DFT results

Within PBEsol, a CuInP2S6-type monolayer of AgBiP2Se6 at the transition state of uniform reversal with its dipole like the polar form's (dipole up, D/ε0 applied along the layer normal, positive up, atoms held in place) (remark: not checked against measurements) is found to have an energy relative to its polar form at -2 V/nm of 34.00 meV per 10-atom cell, an energy relative to its polar form at -1 V/nm of 38.22 meV per 10-atom cell, an energy relative to its polar form at -0.4 V/nm of 40.69 meV per 10-atom cell, an energy relative to its polar form at 0 V/nm of 42.31 meV per 10-atom cell, an energy relative to its polar form at 0.4 V/nm of 43.90 meV per 10-atom cell and an energy relative to its polar form at 1 V/nm of 46.25 meV per 10-atom cell.